DFT results

Formula & Space group & Method & Mass density [g/cm3] & Decomposition energy (negative if stable) [meV/atom] & Cohesive energy of the solid [eV/atom] \\
\hline
Mg₂PbO₄ & #74 & DFT (r2SCAN) & 6.16 & 38 & 4.61 \\